The reaction Mo(CO)6 → MoC6O6(NH2)* (in which the surface's Si-N bond parts, with what it took from the surface in brackets) at a full inhibitor layer of HCOOH (bound by HCOOH + NH2* → CHO2* + NH3; 4.3 per nm²) on amorphous Si₃N₄, surface groups: 4.3 NH₂/nm² + 4.3 NH/nm² (1.16 nm² periodic slab, gas held at 10 Pa) was studied in transition-state theory on HSE06-D3(BJ)//r2SCAN+rVV10 (remark: not checked against measurements; its edge-sharing tetrahedra may be unusually reactive; one patch of a glass that a learned potential made; the slab has a lower form; with estimated vibrations), where its common logarithm of the net per-site reaction rate in s⁻¹ at 150 °C, competition from other reactions ignored equals -12.3, its common logarithm of the net per-site reaction rate in s⁻¹ at 250 °C, competition from other reactions ignored equals -10.4 and its common logarithm of the net per-site reaction rate in s⁻¹ at 350 °C, competition from other reactions ignored equals -9.0.
H2 adsorbed on surface product of Ru(tmm)(CO)₃ + O-H* → O-Ru(CO)₃(tmm·H)* on a-Al₂O₃ with 7.2 OH sites per square nanometer (1.11 nm² periodic slab, gas held at 10 Pa) was studied in transition-state theory on rev-vdW-DF2//r2SCAN+rVV10 (remark: not checked against measurements; one patch of a glass that a learned potential made; the precursor's own reaction is doubtful; the slab has a lower form), where its log10 of the equilibrium fractional coverage of the molecular (non-dissociated) precursor state at 250 °C, ignoring its reactions equals -7.6.
Within HISS, an O vacancy near the interface of SiO2 on the polar faces of 4H-SiC (5.0 Å into the amorphous SiO2 from interface 1, the Si face, (0001), of 4H-SiC against SiO2, at a site bonded to 2 Si) (remark: one site in one model; the same calculation in HSE06 missed its lab check) is found to have a +2/0 CTL referenced to the 4H-SiC VBM of 0.39 eV.
Within HSE06, NbRh (space group No. 123) (r2SCAN-optimized geometry) (remark: the lattice has imaginary phonons at 295 K in one or more functionals) is found to have a mean Fermi velocity v_F of 8.00 ×10⁵ m/s.
A Si dangling bond (backed by three Si, a centre of the Pb family) near the interface of HfO2/SiO2 on Si(110) (0.7 Å into the Si from interface 1, the upper (110) face of Si against SiO2, total charge 0, reaction: Si• + H2 → Si-H + H) was studied in r2SCAN+rVV10 (remark: one path at one site in one model; the same calculation in HSE06 missed its lab check), where its initial-state energy relative to the isolated neutral dangling bond and gas-phase H₂ equals 0.06 eV and its E(separated products) − E(separated reactants) equals 1.22 eV.
Within r2SCAN, a Zn atom (bonded to 4 O; 3.17 Å from the defect) at an O vacancy (charge 0; the missing O was bonded to 2 In and 2 Zn; nearest metals Zn at 1.7 Å, In at 1.9 Å, In at 2.1 Å, Zn at 2.6 Å and Zn at 3.2 Å) in non-crystalline InGaZnO₄ formed by cooling at 270 kelvin per picosecond (remark: not checked against measurements; a learned potential made the glass; with the core hole its sign may differ) is found to have an initial-state ΔBE(Zn 1s) vs. the Zn mean in the defect-free film of 0.37 eV and an initial-state zinc 1s core-electron binding energy minus that of the same atom without the defect of 0.11 eV.
An O atom (in a molecule with no bond to the surface; bonded to H and C; donating an H bond to O) of intact adsorbed CF3COOH on (101) face of alpha-cristobalite SiO₂ carrying 4.9 hydroxyls per square nanometre as single silanols (surface coverage 0.61 nm⁻²) was studied in HSE06 ΔSCF on r2SCAN+rVV10 geometries (remark: not checked against measurements), where its O 1s core-level shift (CLS) from the O with H and C as bonded neighbors in an isolated CF₃COOH molecule equals -1.21 eV.
the gas-phase reaction Ta(NMe2)5 + H2 → TaH(NMe2)4 + HNMe2 was studied in ωB97M(2)//PBE0-D3(BJ) (remark: not checked against measurements), where its ΔH(298 K) of reaction equals 59.3 kJ mol⁻¹.
Fe_6/ML-MoS₂ (ML = monolayer) (best structure from the search, no reaction with the substrate) was studied in HSE06+D3(BJ)//r2SCAN+rVV10 (remark: the same calculation in r2SCAN+rVV10 missed its lab check; rests on an intact structure that is metastable against reacting with the surface; the program warned about an electronic state; its magnetic state differs between methods; the flat form isn't level), where its reaction energy for dissociation into adsorbed fragments of 4 and 2 atoms equals 2.25 eV.
Within LAK on r2SCAN geometries, an O vacancy (charge +1; the missing O was bonded to 1 Ga and 2 Zn; nearest metals Zn at 1.5 Å, Ga at 2.0 Å, Zn at 2.8 Å, Ga at 3.0 Å and Zn at 3.1 Å) in amorphous gallium zinc oxide with an atomic Ga:Zn ratio of 2:1 (remark: not checked against measurements; a learned potential made the glass; this form is never the stable one in HSE06) is found to have a root-mean-square width of the entire electron spin resonance spectrum arising from indium, gallium and hydrogen hyperfine interactions of 25.6 mT, a standard deviation of the full EPR spectrum due to In, Ga and H hyperfine splittings excluding the largest-contributing nucleus of 1.9 mT and a spin-density participation ratio normalised to a cell of about 170 atoms of 0.046.
A free-standing 1.1 nm thick (111) film of Rh (space group No. 225) (5 atomic layers thick, top surface covered by an ordered chlorine overlayer at 8 atoms nm⁻²) was studied in r2SCAN, where its vertical distance of chlorine above the slab's uppermost atom equals 1.88 Å, its shortest Cl–Rh adsorbate–substrate distance equals 2.38 Å and its shortest distance from adsorbed Cl to Cl equals 2.69 Å.
Within PBE0-D3(BJ), gaseous MoCl5(NH2) is found to have a shortest centre–ligand Mo–Cl bond length of 2.280 Å, a longest Mo–Cl coordination distance at the Mo center of 2.303 Å, a r(Mo-N) between the central atom and the ligand of 1.928 Å, an IAO charge on the central Mo of 1.33 e and a q_Bader(Mo), central atom of 2.35 e.
The reaction Ge2H6(g) → GeH3* + GeH3* (dissociative adsorption; GeH3 goes to the Ga atom and GeH3 to the Si atom) at the two atoms of one dimer (bare Si and bare Ga) on otherwise hydrogen-covered silicon (001)-(2×1) surface (periodic surface cell, 2.36 nm²) was studied in r2SCAN+rVV10 (remark: this method missed its lab check on barriers), where its activation energy from the adsorbed state equals 0.69 eV, its ΔE‡ measured from the infinitely separated reactants equals 0.13 eV, its energy barrier of the reverse step equals 1.21 eV and its energetic span of the reaction path (largest rise from any state to a later one) equals 0.69 eV.
Interstitial H (charge 0; as H on metal; nearest metals Zn at 1.7 Å, In at 2.0 Å, Zn at 2.7 Å, In at 2.8 Å and Zn at 3.2 Å) in amorphous multicomponent oxide with In, Ga and Zn cations in a mole ratio of 1:1:4 was studied in r2SCAN (remark: not checked against measurements; a learned potential made the glass; the structure isn't a minimum in HSE06; this form is never the stable one in HSE06), where its root-mean-square width of the entire electron spin resonance spectrum arising from indium, gallium and hydrogen hyperfine interactions equals 25.3 mT, its standard deviation of the full EPR spectrum due to In, Ga and H hyperfine splittings excluding the largest-contributing nucleus equals 9.2 mT and its spin-density participation ratio normalised to a cell of about 160 atoms equals 0.097.
AlN(0001) (0.75 ML NH₂ and 0.25 ML NH₃ filling the Al top sites) + 6.0 HF adsorbed per nm² (1.00 nm^2 surface supercell) was studied in r2SCAN+rVV10 (remark: from a provisional projection; the polar slab has an unscreened field), where its F-Al ICOHP (avg.), added F attached to 1 Al equals -7.14 eV and its mean ICOBI per F–Al bond, added F with 1 Al neighbors equals 0.54.
monoclinic P21/c HfO₂ with 3.12% anion-site N doping and 1.56% of O sites vacant for charge compensation (in-plane lattice fixed to that of the (001)-oriented polar phase under +2% biaxial strain, own lowest-energy orientation, Hf₃₂O₆₁N₂ supercell) was studied in r2SCAN (remark: not checked against measurements), where its tr(ε^S)/3 (static, relative) equals 17.7, its static out-of-plane κ at fixed strain, long and twofold axes in the film plane equals 19.6, its mean optical dielectric constant equals 4.61, its smallest eigenvalue of the static ε_r tensor at zero strain change equals 15.2, its middle principal static relative permittivity at fixed strain equals 18.2 and its largest principal static dielectric constant at fixed strain equals 19.6.
Within r2SCAN, an O atom (bonded to 2 In and 1 Ga; 2.63 Å from the defect) at interstitial H (charge -1; as H on metal; nearest metals Ga at 1.5 Å, Ga at 2.6 Å, Ga at 2.9 Å, In at 2.9 Å and In at 3.3 Å) in amorphous indium gallium oxide with an atomic In:Ga ratio of 2:1 (remark: not checked against measurements; a learned potential made the glass; usually not the lowest form at this charge; includes a lasting rearrangement of the glass; without the cell's charged background, about 0.2 eV higher per unit of positive charge; with the core hole its sign may differ) is found to have an initial-state ΔBE(O 1s) vs. the O mean in the defect-free film of -0.54 eV and an initial-state oxygen 1s core-electron binding energy minus that of the same atom without the defect of -0.35 eV.
the reaction Si(CH3)(N(C(CH3)(NCH3))(CH3))* → SiN(C(CH3)(NCH3))(CH3)* + CH3* on Ir(111) was studied in harmonic transition-state theory on r2SCAN+rVV10//rev-vdW-DF2 (remark: the same calculation in rev-vdW-DF2 missed its lab check on barriers), where its log10 of the rate constant of the forward reaction in s⁻¹ at 200 °C equals -3.8, its log10 of the rate constant of the forward reaction in s⁻¹ at 300 °C equals -0.8, its log10 of the rate constant of the forward reaction in s⁻¹ at 400 °C equals 1.3 and its 300 °C reverse rate constant per site at unit coverages, log10(k/s⁻¹) equals 4.3.
zinc blende GaN with Ca on 6.25% of the cation sites and compensating vacancies on 2.08% of the N sites (stress-free, one quasi-random Ga45Ca3N47 cell) was studied in HSE06 on r2SCAN+rVV10 geometries (remark: not checked against measurements), where its ΔE_VBM with respect to the wurtzite phase (aligned at anion sites) equals 0.14 eV and its ΔCBM vs. wurtzite, anion alignment equals -0.62 eV.
Within r2SCAN+rVV10, the reaction Cu* + 2 Cl* + 2 CO(g) → Cu vacancy + CuCl2(CO)2(g) at a top Cu atom (originally bonded to 4 Cl) on (001)-oriented CuCl₂ surface (1.67 nm^2 surface supercell) (remark: not checked against measurements; a lower magnetic state may exist) is found to have an energy change of the overall reaction per etched atom of 2.29 eV.
a freestanding (1̄11)-oriented monoclinic ZrO₂ (P21/c) thin film with a thickness of 5 cation layers (double-sided H₂O adsorption, 3 per side per 44 Å² cell) was studied in r2SCAN+rVV10 (remark: not checked against measurements), where its mean d(M–OH) for surface OH bonded to 2 cations equals 2.21 Å, its average Bader charge of surface OH bonded to 2 cations equals -0.71 e, its avg. M–H₂O bond length (surface H₂O, bound to 1 cation) equals 2.32 Å and its average net charge from Bader analysis of surface H₂O coordinated to 1 metal center equals 0.00 e.
A full inhibitor layer of phenol (bound by phenol → C6H5O* + ½ H2) on clean Cu(111) (1.48 nm² surface unit cell, packing density 4.7 molecules/nm²) was studied in rev-vdW-DF2//r2SCAN+rVV10 (remark: r2SCAN+rVV10 missed its lab check on layers' densities and losses; the full layer is bonded otherwise than a lone molecule), where its average reaction energy per molecule equals -0.41 eV and its reaction energy of putting back the most weakly held molecule equals -0.49 eV.
Within transition-state theory on optB88-vdW//r2SCAN+rVV10, the reaction [C8H10N]* + Ru(EtCp)2 → EtCp* + [C8H10N]Ru(EtCp)* (Ru(EtCp)2 = bis(ethylcyclopentadienyl)ruthenium) at a full inhibitor layer of N,N-dimethylaniline (bound by PhNMe2 → C8H10N* + ½ H2; 1.9 per nm²) on clean Ru(0001) (1.57 nm² periodic slab, gas held at 10 Pa) (remark: not checked against measurements; a structure isn't fully relaxed; from a constrained structure, not a true saddle; the final products' energy is unknown; with estimated vibrations) is found to have a common logarithm of the net per-site reaction rate in s⁻¹ at 150 °C, competition from other reactions ignored of -67.0, a common logarithm of the net per-site reaction rate in s⁻¹ at 250 °C, competition from other reactions ignored of -54.5 and a common logarithm of the net per-site reaction rate in s⁻¹ at 350 °C, competition from other reactions ignored of -46.0.
Within r2SCAN+rVV10, the antipolar Pbca polymorph of Hf₀.₅Zr₀.₅O₂ containing 6.25% scandium in its cation sublattice and 3.12% fluorine in its anion sublattice (fully relaxed, single Hf₁₅Zr₁₅Sc₂O₆₂F₂ SQS) is found to have a CN_eff(O) of 3.5, a mean bond length around O of 2.137 Å, a CN_eff(F) of 2.9 and a mean bond length around F of 2.211 Å.
a shorted FeCAP made of (001)-oriented Pca21 HfO₂ and (111)-oriented, tantalum-terminated TaN electrodes (8 cation planes thick, rock-salt TaN strained to fit the film, abrupt single-domain model, polarization counted from cubic fluorite, at the interface that the polarization points away from) was studied in r2SCAN+rVV10 (remark: not checked against measurements; an electrode reconstructed), where its interfacial O–Ta contact density (O in the film, Ta in the electrode) equals 22.9 per nm², its shortest contact distance between film O and electrode Ta atoms equals 2.11 Å, its interatomic distance averaged over O(film)···Ta(electrode) contacts equals 2.20 Å, its interfacial Hf–N contact density (Hf in the film, N in the electrode) equals 2.5 per nm², its shortest contact distance between film Hf and electrode N atoms equals 2.11 Å and its interatomic distance averaged over Hf(film)···N(electrode) contacts equals 2.28 Å.
Within a mean-field microkinetic model on r2SCAN+rVV10//rev-vdW-DF2 (worse than guessing on published processes), thermal ALD of NiSi2 on Si-terminated NiSi2(111) from Ni(dmap)2, then SiH4 (doses: 10 Pa for 2 s then 100 Pa for 10 s, with 5 s purges, dmap: 1-dimethylamino-2-propoxide) (remark: this model missed its lab check; growth from the precursor alone may be false; the model has no sink for the precursor's carbon, so any that stays limits growth; saturation is unsure, as dense layers rebuild the surface; no growth of NiSi2, with solid SiO2 favoured; that may be false, as this functional puts deposition too far uphill) is found to have a net Ni deposition per ALD cycle at 100 °C of 0.00 atoms/nm², a net Si deposition per ALD cycle at 100 °C of 0.00 atoms/nm², a net Ni deposition per ALD cycle at 400 °C of 0.00 atoms/nm² and a net Si deposition per ALD cycle at 400 °C of 0.00 atoms/nm².
Within ωB97X-D3(BJ), gaseous Mo(CO)3(NH3) (name: amminetricarbonylmolybdenum) is found to have a zero point energy (ZPE) of 1.741 eV.
Within PBE0-D3(BJ), the gas-phase reaction SeMe(iBu) → SeMe + iBu is found to have a Se-C bond distance to the departing ligand in the reactant complex of 1.950 Å, a total Mayer-Wiberg bond order to the leaving ligand of 0.99, a relaxed force constant of the bond that breaks of 249 N/m, a net charge on the dissociating ligand in the undissociated reactant from Bader analysis of -0.07 e and an electronic dissociation energy to unrelaxed fragments of 311 kJ mol⁻¹.
Within B2GP-PLYP-D3(BJ)//ωB97X-D3(BJ), the gas-phase dissociation CoCp(CO)2 → CoCp(CO) + CO (remark: not checked against measurements; the double hybrid and the other functionals disagree) is found to have an energy required to break the bond at T = 0 K of 2.58 eV.
Al(C₂H₅)F₂ adsorbed on the Al/Ni-terminated NiAl(110) surface was studied in rev-vdW-DF2, where its nearest surface Ni distance from adsorbate Al equals 2.37 Å, its shortest Al_ads–Al_surf distance equals 2.89 Å, its nearest surface Al distance from adsorbate F equals 1.91 Å, its intra-adsorbate Al–C bond length equals 1.96 Å, its length of the C–C bond in the adsorbed state equals 1.54 Å and its intra-adsorbate Al–F bond length equals 1.83 Å.
C6H6 adsorbed on W(110) was studied in detailed balance with unit sticking on RPBE//rev-vdW-DF2 (remark: the same calculation in rev-vdW-DF2 missed its lab check on binding energies), where its desorption rate constant at 200 °C, log10(k/s⁻¹) equals 6.2, its desorption rate constant at 300 °C, log10(k/s⁻¹) equals 8.0 and its desorption rate constant at 400 °C, log10(k/s⁻¹) equals 9.3.
Within LAK on r2SCAN geometries, an O atom (bonded to 2 In and 1 Zn; 3.29 Å from the defect) at an O vacancy (charge +2; the missing O was bonded to 3 In and 1 Zn; nearest metals In at 2.3 Å, In at 2.4 Å, In at 2.4 Å, Zn at 2.7 Å and Ga at 3.6 Å) in amorphous multicomponent oxide with In, Ga and Zn cations in a mole ratio of 4:1:1 (remark: such values missed their lab check; a learned potential made the glass; includes a lasting rearrangement of the glass) is found to have an electric quadrupole coupling constant C_Q of the O-17 nucleus of 4.31 MHz.